DFT results

AgCd2AlS4 (Ama2) by SevenNet-0 (machine-learned potential) => transverse speed of sound in a polycrystal 1.738 km/s, elastic Debye temperature 202.2 K